Q: What does r2SCAN+rVV10 on r2SCAN geometries give for one impact of a neutral 25 eV Ar atom on initially bare monoclinic HfO2(-111), after adding 10.7 HCl per nm² (incidence along the surface normal, lateral distance 1.65 Å to the Cl atom 1.4 Å below the top and 0.67 Å to the H atom 4.0 Å below the top, slab temperature 0 K, at peak projectile force) (remark: not checked against measurements; one trajectory, not a mean)?
A: The E_pot − E_pot(slab at rest, projectile at ∞) is 9.70 eV.

Q: What does PBEsol on r2SCAN geometries give for one impact of a neutral 50 eV Ar atom on β-Si3N4(0001) with 6.0 NH2 and 6.0 NH per nm², after 4.0 exchanges per nm² of NH2 for F (incident along the normal, on a line that passes 1.43 Å from F 0.2 Å below the top and 1.64 Å from H 0.8 Å below the top, slab at 0 K, at the moment of the greatest force on the projectile) (remark: not checked against measurements; one trajectory, not a mean)?
A: The E_pot − E_pot(slab at rest, projectile at ∞) is 19.72 eV.

Q: What does r2SCAN+rVV10 on r2SCAN geometries give for one impact of a neutral 25 eV Ar atom on Si(100)-(2×1), with one OH and one H on each dimer, and every OH on the same side of the row, after 3.4 exchanges per nm² of OH for Cl (incident along the normal, on a line that passes 1.39 Å from Cl 1.9 Å above the top and 1.74 Å from Si 0.1 Å below the top, slab at 0 K, at the moment of the greatest force on the projectile) (remark: not checked against measurements; one trajectory, not a mean)?
A: The E_pot − E_pot(slab at rest, projectile at ∞) is 6.22 eV.

Q: What does RPBE on r2SCAN geometries give for one impact of a neutral 50 eV Ar atom on reconstructed amorphous SiO2 with F (incident at 30° from the normal, on a line that passes 1.22 Å from F at the top and 0.88 Å from O 3.1 Å below the top, slab at 0 K, at the moment of the greatest force on the projectile) (remark: not checked against measurements; one trajectory, not a mean; a learned potential made the glass)?
A: The E_pot − E_pot(slab at rest, projectile at ∞) is 22.31 eV.

Task: estimate the RPBE on r2SCAN geometries result for one impact of a neutral 5 eV H atom on reconstructed amorphous Al2O3 with F (0° incidence, line of flight 1.32 Å from F located 0.7 Å above the top and 1.45 Å from Al located 0.5 Å under the top, surface temperature 0 K, at the frame of greatest force on the projectile) (remark: not checked against measurements; one trajectory, not a mean; a learned potential made the glass).
Answer: E_pot − E_pot(slab at rest, projectile at ∞) 2.63 eV